Compound & Symmetry & System & Method & Remark & Result \\
\hline
hexagonal germania & - & point defect Ti_Ge, in the growth that favours it most, with chemical potentials relative to the elements of -4.72 eV for Ti and 0 eV for Ge & r2SCAN with HSE06 band edges & not checked against measurements & formation energy at the VBM for charge state 0 0.45 eV; defect formation energy with E_F halfway between the VBM and CBM 0.45 eV \\
3C-silicon carbide & F-43m, no. 216 & point defect Te_C, in the growth that favours it most, with chemical potentials relative to the elements of -0.21 eV for Te and -0.59 eV for C & r2SCAN with HSE06 band edges & not converged with the cell's size; an unsure finite-size correction; not checked against measurements & formation energy at the VBM for charge state +2 3.33 eV; defect formation energy with E_F halfway between the VBM and CBM 5.55 eV \\